First-principles data

crystal & space group & system & theory & remark & density of states within about 0.2 eV of the Fermi level [states/eV per atom] \\
\hline
PdZn$_3$(111) slab & #221 & 6.6 Å thick & r2SCAN meta-GGA & doubtful & 0.411 \\
CaHf$_2$Ir$_2$(100) slab & #139 & 6.6 Å thick & DFT (PBEsol) & - & 0.815 \\
Zr$_2$InN(11$\bar{2}$0) slab & #166 & 6.5 Å thick & r2SCAN+SOC & - & 0.550 \\
RhPdO2 & R-3m & - & MS-PBEl & - & 0.130 \\
Ca$_2$Au$_2$Al & - & (100) film, thickness: approx. 15 Å, indexing: ordered cell, substitution: Hg for outermost Au & r2SCAN meta-GGA & - & 0.570 \\
Hf$_2$FeIn(110) slab & #123 & 8.6 Å thick & HSE06 hybrid DFT & - & 0.659 \\
Sr$_5$CaZn$_4$(101) slab & #123 & 11.3 Å thick & HSE06 hybrid DFT & - & 0.729 \\
TiW4 & I4/m & - & BLYP & - & 0.563 \\